DFT results

r2SCAN meta-GGA gives In2AsP (space group Imma) a volumetric mass density of 6.358 g/cm³, an average nearest-neighbor distance ⟨dNN⟩ of 2.755 angstrom, a lattice parameter a of 5.601 angstrom, a lattice parameter b of 5.603 angstrom and a unit-cell edge length c of 22.34 angstrom.
rMGGAC predicts that Ru2PtAl3 (space group P4/mmm) (pressure: 10 GPa) has an electronic DOS in a window of about ±0.2 eV centered on the Fermi energy of 0.367 states/eV per atom.
HSE06 hybrid DFT gives Be2Mg3Se2Te3 (space group R3m) (-2% (0001) biaxial strain) a calculated direct gap Eg,dir of 2.123 eV, a reciprocal of the direction-averaged inverse hole effective mass of 0.453 m_e, an elastic strain energy of 5.949 meV per atom and an average in-plane stress (tensile positive) of -1.888 GPa.
mBEEF predicts that Ba3NdZn4 (space group P4/mmm) has an electronic DOS in a window of about ±0.2 eV centered on the Fermi energy of 1.330 states/eV per atom, a near-EF spin polarization of 41.94 % and a largest on-site spin moment of 3.310 μB.
DFT (PBEsol) predicts that Y3ScIn4 (space group Im-3m) has a heat of formation of -0.52 eV/atom.
BEEF-vdW gives TiV2TaC4 (space group P2/m) a heat of formation of -0.62 eV/atom.
r2SCAN meta-GGA predicts that RbAgSiCl6 (space group P312) has a median optical transition energy of 9.936 eV.
HSE06 hybrid DFT gives Ag2HgGeS2Se2 (space group Fmm2) a calculated band-gap energy of 0.82 eV.
DFT (PBEsol) gives VPbO2 (space group R-3m) (spins up-up-down-down) an electronic DOS in a window of about ±0.4 eV centered on the Fermi energy of 0.885 states/eV per atom and a largest on-site spin moment of 1.268 μB.
TASK predicts that N3Cl (space group Cmc21) has a me* of 2.37 m_e.
r2SCAN+D3(BJ) predicts that Hf2TiSe4Te2 (space group C2/m) has a V/N of 26.2 Å³ per atom.
HSE06 hybrid DFT predicts that WRh (space group Pmma) has a calculated band-gap energy of 0.00 eV. As measured, WRh (phase not stated) has a band gap of 0 eV (a metal, no gap).